tetragonal MgNbIr2 (No. 139) / r²SCAN / real permittivity ε′ at 633 nm 18 / dielectric loss factor ε″ at 633 nm wavelength 24
trigonal CrTeCl (No. 156) / r2SCAN+rVV10 / VB1–VB2 splitting in the spin channel of the VBM 0.00 eV
hexagonal La2Cu6P3 (No. 189) / r²SCAN / reflectance dip wavelength 720 nm / reflectance at the dip 41 %
cubic tungsten (No. 229) / r²SCAN (remark: metallic, and in good metals electrons carry most of the heat) / electron thermal conductivity ke at room temperature (WF law) 140 W/m·K / B/G 1.98 / compressional wave velocity 5.30 km/s / shear sound velocity 2.91 km/s / mean sound velocity vm 3.24 km/s / Debye temperature 384 K / glass limit of κ_lat 0.98 W/m·K; vs expt.: longitudinal speed of sound 5220 m/s (298 K, annealed), transverse speed of sound 2.89 km/s (ultrasonic), Debye temperature 383 K (A2)
orthorhombic La4GaGe3 (No. 25) / r²SCAN / stiffness coefficient c11 116 GPa / stiffness coefficient c12 43.9 GPa / stiffness coefficient c13 27.3 GPa / stiffness coefficient c22 112 GPa / stiffness coefficient c23 42.4 GPa / stiffness coefficient c33 121 GPa
trigonal Sr3Al2HfO9 (No. 164) / r²SCAN / ⟨q_Bader⟩(Sr) 1.62 e / ⟨q_Bader⟩(Al) 2.60 e / ⟨q_Bader⟩(Hf) 2.64 e / ⟨q_Bader⟩(O) -1.41 e
triclinic Mo2NCl7 (No. 2) / r2SCAN+U+rVV10 / stiffness coefficient c11 20.1 GPa / stiffness coefficient c12 13.1 GPa / stiffness coefficient c13 7.7 GPa / stiffness coefficient c22 29.7 GPa / stiffness coefficient c23 6.0 GPa / stiffness coefficient c33 17.9 GPa
orthorhombic BaCaSn2O6 (No. 31) / r²SCAN / Ca quadrupolar coupling magnitude 1.49 MHz / highest Ca NQR frequency 0.316 MHz / electric field gradient (EFG) Vzz at tin nuclei 1.49 ×10²¹ V/m² / Sn-site field-gradient asymmetry parameter 0.45